First-principles data

NbSi2 (space group P3212), neutral silicon monovacancy, 27-atom supercell by GGA-PBE → mean outward shift of the defect site's first shell of neighbours -0.025 Å, largest shift of a host atom 0.096 Å
InGaAlSb3 (space group P3m1), neutral Ga vacancy, 24-atom cell by GGA-PBEsol → mean outward shift of the defect site's first shell of neighbours -0.284 Å, largest shift of a host atom 0.382 Å
In2Al3SbAs4 (space group P1), neutral Al vacancy (site 1 of 3), 30-atom cell by GGA-PBE → mean outward shift of the defect site's first shell of neighbours -0.493 Å, largest shift of a host atom 2.186 Å
GaAlB4N6 (space group Cm), neutral nitrogen monovacancy (site 6 of 6), 36-atom supercell by r²SCAN → mean outward shift of the defect site's first shell of neighbours 0.043 Å, largest shift of a host atom 0.402 Å
Au5CoSn6 (space group P-3m1), neutral gold monovacancy (site 3 of 3), 36-atom supercell by GGA-PBEsol → mean outward shift of the defect site's first shell of neighbours -0.110 Å, largest shift of a host atom 0.141 Å
Na6S5O (space group P31m), neutral sulfur monovacancy (site 2 of 3), 36-atom supercell by r²SCAN → mean outward shift of the defect site's first shell of neighbours -1.285 Å, largest shift of a host atom 1.285 Å
GaAl2Sb3 (space group P3m1), neutral Sb vacancy (next to 4 Al), 24-atom cell by GGA-PBE → mean outward shift of the defect site's first shell of neighbours -0.260 Å, largest shift of a host atom 0.782 Å
WMo3S6Se2 (space group Pmm2), neutral sulfur monovacancy (next to 1 Mo and 2 W), 24-atom supercell by r²SCAN+D3(BJ) → mean outward shift of the defect site's first shell of neighbours -0.034 Å, largest shift of a host atom 0.051 Å
bromellite (BeO), neutral beryllium monovacancy, 36-atom supercell by GGA-PBEsol → mean outward shift of the defect site's first shell of neighbours 0.168 Å, largest shift of a host atom 0.174 Å
InAlAsSb (space group R3m), neutral antisite aluminum on the indium sublattice, 28-atom supercell by GGA-PBE → mean outward shift of the defect site's first shell of neighbours -0.145 Å, largest shift of a host atom 0.150 Å
TiNiSi2 (space group P4/mmm), neutral Si vacancy (site 2 of 2), 32-atom cell by GGA-PBEsol → mean outward shift of the defect site's first shell of neighbours -0.122 Å, largest shift of a host atom 1.693 Å
WMoTe4 (space group P-6m2), neutral antisite tellurium on the molybdenum sublattice, 24-atom supercell by rev-vdW-DF2 → mean outward shift of the defect site's first shell of neighbours 0.271 Å, largest shift of a host atom 0.613 Å
CuPt-ordered Ga2PAs (space group R3m), neutral gallium monovacancy (next to 1 As and 3 P), 28-atom supercell by GGA-PBE → mean outward shift of the defect site's first shell of neighbours -0.138 Å, largest shift of a host atom 0.271 Å
SrTaNO2 (space group C2/m), neutral oxygen monovacancy (site 4 of 4), 40-atom supercell by GGA-PBEsol → mean outward shift of the defect site's first shell of neighbours -0.026 Å, largest shift of a host atom 0.263 Å
GeIn2Te4, neutral antisite tellurium on the indium sublattice in a sheet, 28-atom supercell by r²SCAN (remark: doubtful: the cell's symmetry or starting geometry may have kept it from a lower structure) → mean outward shift of the defect site's first shell of neighbours 0.042 Å, largest shift of a host atom 0.086 Å
LiTi2O4 (space group I41/amd), neutral Li-on-Ti antisite, 28-atom cell by GGA-PBEsol → mean outward shift of the defect site's first shell of neighbours 0.105 Å, largest shift of a host atom 0.143 Å
half-Heusler NbFeSb, neutral niobium monovacancy, 24-atom supercell by r²SCAN → mean outward shift of the defect site's first shell of neighbours -0.020 Å, largest shift of a host atom 0.020 Å
WRe3B8 (space group Cm), neutral rhenium monovacancy (site 1 of 2), 24-atom supercell by GGA-PBEsol → mean outward shift of the defect site's first shell of neighbours -0.014 Å, largest shift of a host atom 0.049 Å
SnSiGe2 (space group P1), neutral antisite germanium on the silicon sublattice (site 3 of 3), 24-atom supercell by GGA-PBE → mean outward shift of the defect site's first shell of neighbours 0.045 Å, largest shift of a host atom 0.050 Å
Sc2GaN3 (space group Immm), neutral N vacancy (site 2 of 2), 30-atom cell by GGA-PBE → mean outward shift of the defect site's first shell of neighbours 0.055 Å, largest shift of a host atom 0.079 Å
Ta5NbN6 (space group Pm), neutral antisite niobium on the tantalum sublattice (site 4 of 5), 24-atom supercell by r²SCAN → mean outward shift of the defect site's first shell of neighbours 0.014 Å, largest shift of a host atom 0.018 Å
Ge7Si (space group Cmm2), neutral germanium monovacancy (site 4 of 5), 32-atom supercell by GGA-PBEsol → mean outward shift of the defect site's first shell of neighbours -0.348 Å, largest shift of a host atom 0.437 Å
RuMo3Si8 (space group Cmmm), neutral molybdenum monovacancy (site 1 of 2), 24-atom supercell by GGA-PBEsol → mean outward shift of the defect site's first shell of neighbours -0.119 Å, largest shift of a host atom 0.179 Å
TaNbW2 (space group P2/m), neutral antisite niobium on the tungsten sublattice, 32-atom supercell by GGA-PBEsol → mean outward shift of the defect site's first shell of neighbours 0.021 Å, largest shift of a host atom 0.026 Å
fluorite-type LaH2 (space group Fm-3m), neutral La vacancy, 48-atom cell by r²SCAN → mean outward shift of the defect site's first shell of neighbours 0.306 Å, largest shift of a host atom 0.306 Å
collapsed tetragonal CaFe2As2 (space group I4/mmm), neutral calcium monovacancy, 25-atom supercell by GGA-PBEsol → mean outward shift of the defect site's first shell of neighbours 0.003 Å, largest shift of a host atom 0.044 Å
In2GaAlAs4 (space group P-42m), neutral antisite aluminum on the indium sublattice, 32-atom supercell by GGA-PBE → mean outward shift of the defect site's first shell of neighbours -0.144 Å, largest shift of a host atom 0.144 Å
TiN (space group P63/mmc), neutral titanium monovacancy, 48-atom supercell by GGA-PBEsol → mean outward shift of the defect site's first shell of neighbours 0.064 Å, largest shift of a host atom 0.065 Å
NaLiAl2Se4 (space group C2221), neutral sodium monovacancy, 32-atom supercell by GGA-PBEsol → mean outward shift of the defect site's first shell of neighbours -0.113 Å, largest shift of a host atom 0.492 Å
HfSnPtSe6 (space group P3m1), neutral tin monovacancy, 36-atom supercell by r²SCAN+D3(BJ) → mean outward shift of the defect site's first shell of neighbours -0.009 Å, largest shift of a host atom 0.268 Å
Li2TaNbO6 (space group R3), neutral antisite lithium on the niobium sublattice, 40-atom supercell by GGA-PBE → mean outward shift of the defect site's first shell of neighbours 0.134 Å, largest shift of a host atom 0.223 Å
NbSbO5 (space group Cc), neutral O vacancy (next to 1 Nb and 1 Sb), 28-atom cell by GGA-PBE → mean outward shift of the defect site's first shell of neighbours 0.072 Å, largest shift of a host atom 0.400 Å